When the reaction C2H5* → C2H4* + H* on Si-terminated IrSi(011) (axes b < a < c) is calculated with harmonic transition-state theory on rev-vdW-DF2 (remark: this method missed its lab check on barriers), the lg(k_fwd/s⁻¹) at 200 °C is 0.2, the lg(k_fwd/s⁻¹) at 300 °C is 2.4, the lg(k_fwd/s⁻¹) at 400 °C is 4.0 and the log10 of the reverse rate constant in s⁻¹ at 300 °C, per site at unit coverages is 6.5. When the band of the scissor of NH2 bonded to Si (6 modes per cell) on (10-10) surface of β-Si3N4 bearing 4.5 NH2 and 4.5 NH per square nanometer (1.3 nm² cell) is calculated with rev-vdW-DF2 (remark: such values missed their lab check in r2SCAN+rVV10), the intensity-weighted average harmonic wavenumber is 1538 cm-1. We ran harmonic transition-state theory on RPBE//rev-vdW-DF2 on breakdown of CNH already adsorbed on Ni/Si-terminated NiSi(111) into NH* and adsorbed C (remark: the surface itself rearranges) and found that its log10 of the reverse rate constant in s⁻¹ at 300 °C, per site at unit coverages is -3.1. When an O atom (bonded to 4 In; 3.93 Å from the defect) at interstitial H (charge +1; as a hydroxyl; nearest metals In at 2.5 Å, In at 2.7 Å, Ga at 2.7 Å, In at 2.8 Å and In at 2.9 Å) in a-InGaZnO (In:Ga:Zn = 10:1:1) is calculated with r²SCAN (remark: such values missed their lab check; a learned potential made the glass; includes a lasting rearrangement of the glass), the NQCC C_Q for ¹⁷O is 1.64 MHz and the quadrupole asymmetry parameter η is 0.86. We ran B3LYP-D4/C-PCM on the third intermediate in the aqueous cleavage of the Si-N bond of Si(NH2)2F-NHSiH3 (a cluster model of silicon nitride) by H2SO4 (3 further explicit waters, etchant at 1 mol/L, its parts already together, associative path; at this point: adduct) and found that its Si–N(leaving group) distance is 1.714 angstrom, its length of the new Si-O bond is 1.652 angstrom and its angle between the newly formed bond and the leaving-group bond is 123 degrees. When germanium (space group Fd-3m) substitutionally doped with bismuth to 6.8×10²⁰ atoms/cm³ (1.56 atomic percent) (periodic array of neutral dopants, at the undoped r2SCAN lattice, no spin-orbit coupling, conduction band edge taken at L) is calculated with LAK on r²SCAN geometries (remark: not checked against measurements), the number of free electrons donated by each dopant atom is 1. We ran r²SCAN+rVV10 on adsorption structure of InCl3 on bare, non-hydroxylated α-Al2O3(0001) (coverage 0.73 per nm², intact) and found that its total Bader charge summed over the adsorbate atoms, net of nuclear charge is -0.27 e and its vacuum level shift ΔE_vac due to adsorption is 0.12 eV. We ran PBE0-D3(BJ)//ωB97X-D3(BJ) on gaseous Rh(OMe)3 (name: trimethoxorhodium) (remark: not checked against measurements) and found that its VIE is 8.33 eV, its adiabatic ionization energy is 7.90 eV, its vertical electron affinity is 0.68 eV, its adiabatic electron affinity is 1.80 eV and its negative-ion vertical detachment energy is 2.48 eV. We ran LDA on wurtzite AlN with Sc on 33.3% of the cation sites ((0001) film at +2% biaxial strain, one quasi-random Al32Sc16N48 cell, uniform polarization reversal through the layered hexagonal structure) (remark: the same calculation in r2SCAN+rVV10 missed its lab check; real films switch at far lower fields) and found that its theoretical intrinsic coercivity from the steepest slope of the polarization-reversal path, forward is 9.4 MV/cm and its intrinsic coercive field for backward switching, from the steepest slope of the energy path is 9.2 MV/cm. When substitutional N on the O site in bixbyite indium oxide is calculated with HSE (remark: this charge state isn't settled), the r_min(N–O), charge state q = +3 is 1.26 angstrom, the off-centre displacement of the N atom at charge +3 is 0.89 angstrom, the r_min(N–O), charge state q = +2 is 1.39 angstrom, the off-centre displacement of the N atom at charge +2 is 0.78 angstrom, the r_min(N–In), charge state q = 0 is 2.14 angstrom and the off-centre displacement of the N atom at charge 0 is 0.14 angstrom. When an In atom (bonded to 6 O at 2.08 to 2.32 Å) in a-InGaZnO (In:Ga:Zn = 2:2:1) (defect-free, quenched sample 4) is calculated with LAK on r²SCAN geometries (remark: such values missed their lab check, which had only other elements; a learned potential made the glass), the ¹¹⁵In quadrupole coupling C_Q (eQV_zz/h) is -186 MHz. When an H atom (neighbours Ga at 1.60 Å (which has 3 O), In at 1.89 Å (5 O); nearest O at 2.53 and 2.63 Å) at an O vacancy holding one H (charge +1; as H on metal; the missing O was bonded to 2 In and 1 Ga; nearest metals Ga at 1.7 Å, In at 2.1 Å, In at 3.3 Å, In at 3.5 Å and Ga at 3.6 Å) in amorphous In-Ga-Zn oxide (In:Ga:Zn = 2:3:1) is calculated with HSE06 on r²SCAN geometries (remark: such values missed their lab check, which had only other elements; a learned potential made the glass), the nuclear quadrupole coupling constant C_Q of ²H is 0.097 MHz and the quadrupole asymmetry parameter η is 0.15. When an O atom (bonded to 1 In, 2 Ga and 1 Zn; 2.60 Å from the defect) at an O vacancy (charge +2; the missing O was bonded to 1 In, 1 Ga and 1 Zn; nearest metals Zn at 1.7 Å, Ga at 2.0 Å, In at 2.3 Å, Ga at 2.6 Å and Ga at 2.8 Å) in amorphous In-Ga-Zn oxide (In:Ga:Zn = 1:3:2) is calculated with r²SCAN (remark: such values missed their lab check; a learned potential made the glass), the NQCC C_Q for ¹⁷O is 4.95 MHz and the quadrupole asymmetry parameter η is 0.22. We ran RPBE//rev-vdW-DF2 on the Ru deposition reaction Ru(CH2CHCHCH2)(CO)3(g) + 3/4 CH3CH(CH3)OH(g) → Ru(s) + 3/4 CH3C(CH2)OH(g) + 1/4 CH2CHCHCH2(g) + 3 CH2CO(g) (remark: this method missed its lab check, putting depositions too far uphill) and found that its electronic energy of reaction is 3.18 eV, its ΔG_rxn (200 °C, each gas at 1 bar) is 1.16 eV, its ΔG_rxn (300 °C, each gas at 1 bar) is 0.79 eV and its ΔG_rxn (400 °C, each gas at 1 bar) is 0.42 eV. When the gas-phase dissociation Mo(O)MeCl → MoOCl + CH3 is calculated with ωB97M-V//ωB97X-D3(BJ) (remark: not checked against measurements), the D_0 is 2.81 eV. When the gas-phase dissociative ionization e⁻ + Si(allyl)Me3 → SiMe3⁺ + allyl + 2 e⁻ is calculated with ωB97M-V//ωB97X-D3(BJ) (remark: not checked against measurements), the 0 K thermochemical threshold energy is 9.39 eV.